DFT results

| compound | space group | system | method | remark | mean phonon-defect scattering rate from the force-constant change alone (1.5 THz) [ns⁻¹] |
|---|---|---|---|---|---|
| GaInO$_{4}$Zn | R3m | substitutional Sn impurity at the In site, ordered approximant, net defect charge +1 e, 1×10²⁶ defects/m³, e-ph scattering omitted | r2SCAN + T-matrix and Boltzmann transport | this method missed its lab check on dopants that give free carriers; the defect's scattering is probably a little low; the real, disordered material conducts heat much less well | 0.18 |